Simulation summary

cubic Ni3InH (Pm-3m), gap: HSE06 by r²SCAN, with independent particles → thickness for OD 3 at 193 nm 62 nm, n_film(193 nm) 1.95, k (film, λ = 193 nm) 1.72
TiSi2O6 (C2/c) by Boltzmann equation in r²SCAN → coherence fraction κC/(κP + κC) at 300 K from r2SCAN BTE calculations 4.52 %, mean ratio of phonon line width to phonon frequency at 300 K (DFT-BTE, r2SCAN) 1.21 %, average lattice thermal conductivity at 300 K (r2SCAN) 10.15 W m⁻¹ K⁻¹